First-principles data

* Pd3Sn2S2 (palladium tin sulfide) (space group R-3m), (10-14) facet: r²SCAN+rVV10 E_vac − EF 4.72 eV
* Ti7Mn8Sn5 intermetallic (space group P4/m), (311) facet: r2SCAN meta-GGA E_vac − EF 4.27 eV
* TiCo2Be intermetallic (space group R-3m), (01-18) facet: r2SCAN meta-GGA E_vac − EF 4.43 eV
* YRhSb (yttrium rhodium antimonide) (space group Pnma), (101) facet: r2SCAN meta-GGA E_vac − EF 3.27 eV
* Co3Rh intermetallic (space group Fm-3m), (311) facet: r2SCAN meta-GGA E_vac − EF 4.39 eV
* Nb2O3 (diniobium trioxide) (space group R-3c), (01-12) facet: r2SCAN meta-GGA E_vac − EF 3.39 eV
* C1 Mg1 N2 Ti2(01-12) slab (space group P-3m1): GGA-PBEsol E_vac − EF 3.98 eV
* ordered Sn0.75Ge0.25(102) slab (space group Pmma): r2SCAN meta-GGA E_vac − EF 4.55 eV